With r2SCAN+SOC, we obtain for electron carriers in indium orthophosphate (InPO₄) (space group Pnma, No. 62) a thermopower at 600 K for a doping level of 1e+18 cm⁻³ of -470 uV/K, a thermopower at 600 K for a doping level of 1e+19 cm⁻³ of -275 uV/K and a thermopower at 600 K for a doping level of 1e+20 cm⁻³ of -107 uV/K.
With HSE06+SOC, we obtain for holes in Ti₇Sn₃O₂₀ (space group Cmmm, No. 65) a thermopower at room temperature for a doping level of 1e+18 cm⁻³ of 556 uV/K, a thermopower at room temperature for a doping level of 1e+19 cm⁻³ of 358 uV/K, a thermopower at room temperature for a doping level of 1e+20 cm⁻³ of 172 uV/K and a thermopower at room temperature for a doping level of 1e+21 cm⁻³ of 57 uV/K.
Calculations on Sr₄Sn₄O₁₁ (space group P1, No. 1) with HSE06+SOC yield an intrinsic conductivity per unit relaxation time (σ/τ) along the best-conducting principal axis at T = 900 K of 8.2e-05 ×10¹⁸ per Ω m s, a second-largest principal value of intrinsic σ/τ at 900 K of 6.2e-05 ×10¹⁸ per Ω m s and an undoped σ/τ along the least conducting axis at 900 K of 6.2e-06 ×10¹⁸ per Ω m s.
Calculations on Cs₂MoO₂S₂ (space group P2₁/c, No. 14) with HSE06 hybrid DFT yield a high-frequency dielectric constant of 3.22, a refractive index of 1.79, a refractive index anisotropy (Δn) of 0.151, a reflectance in the transparent region below the gap of 0.081 and an electronic polarizability of 20.0 Å³ per formula unit.
With r2SCAN and r2SCAN+rVV10, we obtain for W₃MoTe₂Se₆ (space group P6̄m2, No. 187) an ordinary refractive index of 4.014 and a refractive index for light polarized along the c axis of 2.613.
With r2SCAN+SOC, we obtain for electron carriers in tetragonal rutile tin(IV) oxide a thermopower at room temperature for a doping level of 1e+18 cm⁻³ of -300 uV/K, a thermopower at room temperature for a doping level of 1e+19 cm⁻³ of -126 uV/K and a thermopower at room temperature for a doping level of 1e+20 cm⁻³ of -33 uV/K.
With r2SCAN+rVV10, we obtain for BaTeSe (space group Cc) (at 300 K) a lattice contribution to the thermal conductivity parallel to a of 0.68 W/mK, a κL along b of 0.71 W/mK and a phonon thermal conductivity parallel to c of 0.81 W/mK.
Calculations on AlSiP (space group R3m, No. 160) (T = 600 K) with r2SCAN meta-GGA yield a median mean free path of heat carriers of 75 nm, a median phonon group velocity (heat-carrying modes) of 4.4 km s⁻¹ and a median heat-carrier lifetime of 18 ps.
Calculations on electron carriers in RbScO₂ (space group R3̄m, No. 166) with HSE06+SOC yield a thermopower at room temperature for a doping level of 1e+18 cm⁻³ of -534 uV/K, a thermopower at room temperature for a doping level of 1e+19 cm⁻³ of -337 uV/K, a thermopower at room temperature for a doping level of 1e+20 cm⁻³ of -154 uV/K and a thermopower at room temperature for a doping level of 1e+21 cm⁻³ of -41 uV/K.
With HSE06+SOC, we obtain for electron carriers in CsKNa₂Li₁₂Si₄O₁₆ (space group I4/m, No. 87) a (S²σ/τ)_max at room temperature of 3.0 ×10¹⁰ W/(m K² s), a (S²σ/τ)_max at T = 600 K of 8.3 ×10¹⁰ W/(m K² s) and a (S²σ/τ)_max at T = 900 K of 15 ×10¹⁰ W/(m K² s).
With r2SCAN+SOC, we obtain for Cu₂Al₂Te₃S (space group C2, No. 5) a ratio of electrical conductivity to relaxation time at 900 K without doping of 0.00077 ×10¹⁸ per Ω m s.
With r2SCAN meta-GGA, we obtain for silver(I) tellurite (Ag₂TeO₃) (space group P2₁/c, No. 14) a mean energy of the longitudinal polar phonons of 32 meV.